[TASK] vacant N site near the interface of SiO₂ on both polar faces of GaN, 3.9 Å into the GaN from interface 1, the Ga face, (0001), of GaN against SiO2 (remark: one site in one model; one charge is only metastable; the same calculation in HSE06 missed its lab check): transition level above valence band of GaN (+2/+1) = -0.05 eV
[HSE06 hybrid DFT] (V_N + 2H) defect near the interface of Si₃N₄ on the polar surfaces of GaN, 1.4 Å into the GaN from interface 1, the Ga face, (0001), of GaN against Si3N4 (remark: one site in one model; one charge is only metastable; its depth differs with its charge; this method missed its lab check): transition level above valence band of GaN (+1/0) = 3.53 eV, transition level above valence band of GaN (+1/-1) = 3.44 eV, transition level above valence band of GaN (0/-1) = 3.35 eV